crystal, symmetry, functional, formation enthalpy [eV atom⁻¹]
BiSnLa, Cmcm, r²SCAN+rVV10, -0.86
Mg2TeSe, R3m, r²SCAN+rVV10, -1.21